First-principles data

According to hybrid DFT (HSE06), Cs₂BaTe₂ [#72] has a density of 3.718 g/cm³, a mean distance to the nearest neighbour of 3.538 Å, a lattice constant a of 9.290 Å, a lattice constant b of 14.89 Å, a lattice constant c of 8.500 Å and a mean distance from the Ba site to its 4 nearest neighbours of 3.364 Å.